Computed values

Na2La2NCl5 (I4/mmm) was studied in r²SCAN+D3(BJ), where its theoretical E$_g$^dir equals 0.152 eV. Within B3PW91, MoO$_6$Sc$_2$ (I$\bar{4}$2m, No. 121) is found to have a theoretical bandgap of 4.81 eV. NbSbSc$_2$ (Ama2, No. 40) was studied in PET-OMAD-S (machine-learned potential), where its average volume per atom equals 20.1 A^3/atom. Within DFT-HSE06, CoSi$_3$Zr (Cmmm, No. 65) is found to have an average volume per atom of 14.7 A^3/atom. Within PBEsol+D3, Ga7AlTeSe7 (P3m1) (at 1 GPa) is found to have a theoretical E$_g$^dir of 0.706 eV. Within MS1, Ru8Ge (I4/mmm) (remark: doubtful: it includes the strain energy of another functional's geometry) is found to have an E$_{form}$ of 0.05 eV per atom. AgMgY$_2$ (P4/mmm, No. 123) was studied in PET-OMat-S (machine-learned potential), where its minimum optical phonon frequency ω$_{min}$ at the Γ point (imaginary modes negative) equals 84.89 1/cm. Within rVV10, MoS$_3$SeV (P3m1, No. 156) is found to have a second-order elastic constant C$_{13}$ of 13.72 GPa, a second-order elastic constant C$_{33}$ of 55.45 GPa, a second-order elastic constant C$_{44}$ of 10.98 GPa, a maximum local spin moment of 0.808 μB and a Hill-averaged Poisson ratio of 0.262. Within PBEsol+SOC, EuFSbZn (P4/nmm, No. 129) (under +1.5% shear between [001] and [100]) is found to have a net magnetization of 1.72 μB/atom. WTiO4 (I41md) (+2.4% biaxial strain in the (001) plane, other dimensions held) was studied in WC (remark: doubtful: the average over energy may be far from the value at the Fermi level itself, and can even change the other way), where its electronic density of states near the Fermi level (within about 0.4 eV) equals 0.529 states/eV per atom. Within WC, Hf$_5$Pt$_3$ (P$\bar{4}$m2, No. 115) (remark: doubtful: it includes the strain energy of another functional's geometry) is found to have an E$_{form}$ of -0.75 eV per atom. Within PBEsol+SOC, AsU (P6$_3$/mmc, No. 194) is found to have an electronic density of states near the Fermi level (within about 0.2 eV) of 3.112 states/eV per atom, a maximum local spin moment of 2.077 μB, a maximum absolute site-resolved orbital moment m$_{orb}$ of 3.137 μB and an energy difference ΔE with respect to the Pm$\bar{3}$m phase of 398.2 meV atom⁻¹. As measured, AsU (NaCl type, Fm-3m) has an ordered moment of 2.24 μB (for U, type IA phase, just below the 63 K moment-jump transition, neutron diffraction).